Simulation summary

| compound | system | theory | remark | He ion energy at which the maximum energy transfer equals the threshold recoil energy [eV] | Ne ion energy at which the maximum energy transfer equals the threshold recoil energy [eV] | Ar ion energy at which the maximum energy transfer equals the threshold recoil energy [eV] | Kr ion energy at which the maximum energy transfer equals the threshold recoil energy [eV] | Xe ion energy at which the maximum energy transfer equals the threshold recoil energy [eV] | critical electron-beam energy for recoil ejection [keV] |
|---|---|---|---|---|---|---|---|---|---|
| (110) surface of copper, initially bare, with 1.4 nitrogen atoms added per square nanometer | recoil ejection of N from the surface, kick along the outward normal to the N atom, which has 5 N-Cu bonds to the surface and is outermost, 0.72 nm² cell at 0 K | r²SCAN molecular dynamics | this method missed its lab check on differences between elements' cohesive energies; from the kinematics of one elastic head-on hit from behind, so not a sputtering threshold | 6.75 | 4.82 | 6.07 | 9.50 | 13.4 | 29.0 |
| initially bare cubic TaN(100), then modified (added O: 2.6 per nm²) | recoil ejection of O from the surface, kick along the outward normal to the O atom, which has 1 O-Ta bond to the surface and is outermost, 0.77 nm² cell at 0 K | r²SCAN molecular dynamics | not checked against measurements; r2SCAN probably overstates the slab's magnetism; from the kinematics of one elastic head-on hit from behind, so not a sputtering threshold | 14.0 | 9.09 | 11.0 | 16.7 | 23.2 | 61.7 |
| rearranged form of amorphous Al2O3 with F | recoil ejection of F from the surface, kick along the outward normal to the F atom, which has 1 F-Al bond to the surface and is outermost, 1.11 nm² cell at 0 K | r²SCAN molecular dynamics | not checked against measurements; a learned potential made the glass; from the kinematics of one elastic head-on hit from behind, so not a sputtering threshold | 14.5 | 8.36 | 9.56 | 13.9 | 18.9 | 67.8 |
| rearranged form of bare monoclinic HfO2(001), then modified (added HCl: 0.9 per nm²) | recoil ejection of H from the surface, kick along the outward normal to the H atom, which has 1 H-O bond to the surface and is outermost, 1.06 nm² cell at 0 K | r²SCAN molecular dynamics | not checked against measurements; from the kinematics of one elastic head-on hit from behind, so not a sputtering threshold | 8.43 | 29.9 | 56.5 | 115 | 179 | 2.49 |
| initially bare Mo(100), then modified (added F: 15.2 per nm²) | recoil ejection of F from the surface, kick along the outward normal to the F atom, which has 2 F-Mo bonds to the surface and is outermost, 0.79 nm² cell at 0 K | r²SCAN molecular dynamics | this method missed its lab check on differences between elements' cohesive energies; from the kinematics of one elastic head-on hit from behind, so not a sputtering threshold | 8.38 | 4.82 | 5.51 | 7.99 | 10.9 | 40.1 |